DFT results

crystal & space group & system & method & remark & result \\
\hline
Ti$_{2}$Co & I4/mcm, #140 & - & r²SCAN & - & unit cell dimension a 5.840 angstrom; lattice parameter c 5.179 angstrom; mass per unit volume 5.816 g/cm³; mean distance to the closest neighbouring atom 2.515 angstrom; closest atom–atom distance 2.515 angstrom \\
Be$_{2}$SnGeAs$_{4}$ & I$\bar{4}$, #82 & Si on the Ge site (Si$_{\mathrm{Ge}}$), on 1 of 4 sublattice sites & r2SCAN+rVV10 & - & substitution energy -0.18 eV \\
Ag2SnTe3 & Cmc21 & (110) surface, 20.2 Å film & GGA-PBEsol & - & CBM depth below vacuum 4.64 eV \\
PdAu$_{3}$Cu$_{4}$Sn$_{4}$ & I4mm, #107 & - & OFR2 & doubtful: it includes the strain energy of another functional's geometry & mixing energy relative to PdCuSn and AuCuSn in the P4/nmm structure 1.208 meV per atom \\
Pt2Pd3Zn2 & C2/m & - & GGA-PBEsol & - & compression modulus 202 GPa \\
ZrTi$_{3}$V$_{2}$Si$_{6}$ & Pm, #6 & neutral vacant Ti site (Va$_{\mathrm{Ti}}$) (next to 8 Si, 2 Ti and 2 V), 24-site supercell, all Δμ = 0 relative to the elemental phases & GGA-PBEsol & - & E$_{form}$ 2.12 eV \\
Ga$_{2}$BN$_{2}$P & Imm2, #44 & - & HSE & - & θ$_{D}$ from the mean sound velocity 713.2 K \\
YSc$_{2}$Al & P4mm, #99 & (110) face, 7.0 Å thick & HSE & doubtful: it includes the strain energy of another functional's geometry & surface energy per unit area 1.10 J m⁻² \\